Simulation summary

## otherwise H-covered Si(001)-2×1, band of the Si-Si stretch of SiH3 bonded to Si (mixed with the motion of the slab's own bonds; one mode per cell) at the reacting site after the step Si2H6(g) → SiH3* + SiH3* (at the two atoms of one dimer (bare Si and bare Ge)), 2.4 nm² cell
rev-vdW-DF2 results
remark: the product may have lower forms
harmonic vibrational frequency: 446 1/cm

## (0001) surface of β-Si3N4 bearing 6.0 NH2 and 6.0 NH per square nanometer, band of the rock of NH2 bonded to Si (4 modes per cell) at the reacting site before the step N-H* + Hf(MeCp)2Me(OMe) → N-Hf(MeCp)2(OMe)* + CH4, supercell cross-section 1.5 nm²
rev-vdW-DF2 results
remark: such values missed their lab check in r2SCAN+rVV10
intensity-weighted mean harmonic frequency: 857 1/cm

## α-quartz O2Si (P3221, trigonal), carbon-potassium pair (C_Si–K_i), charge 0, C1 symmetry, local vibrational mode: the 3rd highest of 3, in a phonon gap
PBEsol at r2SCAN's lattice results
remark: its lab check passed, but had no case like this; may lie within the host's longitudinal optical band
harmonic frequency: 869 1/cm

## m-HfO2, silicon-silicon pair (Si_Hf–Si_Hf), charge -2, C1 symmetry, local vibrational mode: the highest of 2, mainly a stretch of O-Si
RPBE at r2SCAN's lattice results
remark: its lab check passed, but had no case like this
harmonic frequency: 867 1/cm